A (0001) film of CoNi3Cu2 (about 12 Å thick, with Pt for the outermost Ni) was studied in HSE06 (remark: doubtful: the run may have ended in a false, metastable or unconverged electronic or spin state), where its net spin moment equals 0.6 μB/atom.

Within PBEsol, the (101) surface of Pt2Ni3 [I4/mmm] (10.6 Å film) is found to have a net spin moment of 0.6 μB/atom.

Ti4Ag3Au3 [Cmmm] was studied in r2SCAN, where its net spin moment equals 0.4 μB/atom.

The (100) surface plane of Ga1 Mn1 Ni1 Pd1 [I-4m2] (3.8 Å film) was studied in PBEsol, where its net spin moment equals 1.1 μB/atom.